Calculated properties

## orthorhombic titanium chromium niobium oxide TiCr2NbO8 [C222, No. 21], external pressure of 3 GPa
vdW-DF-cx results
D(E) averaged from about 0.4 eV below to about 0.4 eV above EF: 0.284 states/eV per atom
spin polarization near the Fermi level: 98.48 %
largest local magnetic moment (spin contribution): 2.329 Bohr magnetons

## cubic Mg4Hf4Cu3AgIn4 [P-43m, No. 215]
GGA-PBEsol results
remark: doubtful
D(E) averaged from about 0.4 eV below to about 0.4 eV above EF: 0.429 states/eV per atom

## tetragonal CoPt3Al12 intermetallic [P4/mmm, No. 123], (001) biaxial strain, ε = -0.75%
r²SCAN results
D(E) averaged from about 0.4 eV below to about 0.4 eV above EF: 0.380 states/eV per atom
total energy per atom referenced to zero strain: 1.470 meV/atom
mean biaxial stress (tension positive): -2.215 GPa

## orthorhombic RuCo2IrRh2Al6 [Pmm2, No. 25], Pmm2-type order, 17% pairs of dissimilar atoms
HSEsol results
D(E) averaged from about 0.4 eV below to about 0.4 eV above EF: 0.180 states/eV per atom
spin polarization near the Fermi level: -1.77 %
largest local magnetic moment (spin contribution): 1.150 Bohr magnetons

## trigonal chromium vanadium molybdenum nitride CrV2MoN4 [P3m1, No. 156], P3m1-type order, 4% pairs of dissimilar atoms
GGA-PBEsol results
D(E) averaged from about 0.4 eV below to about 0.4 eV above EF: 0.429 states/eV per atom
energy difference ΔE with respect to the P3m1 arrangement having 9% dissimilar-atom pairs: -18.38 meV/atom

## monoclinic Ti3NbAl8 intermetallic [Cm, No. 8], uniaxially strained by +1% along [010]
r²SCAN results
D(E) averaged from about 0.4 eV below to about 0.4 eV above EF: 0.405 states/eV per atom
total energy per atom referenced to zero strain: 0.761 meV/atom
uniaxial tensile stress (negative in compression): 1.727 GPa

## monoclinic manganese copper iridium silicide Mn3Cu2IrSi6 [C2/m, No. 12]
LDA results
D(E) averaged from about 0.4 eV below to about 0.4 eV above EF: 0.540 states/eV per atom

## monoclinic ordered Hf0.5Ti0.5Te2 [P2/c, No. 13]
r2SCAN+D3(BJ) results
D(E) averaged from about 0.4 eV below to about 0.4 eV above EF: 0.395 states/eV per atom
energy relative to the P2/m ordering: -0.504 meV/atom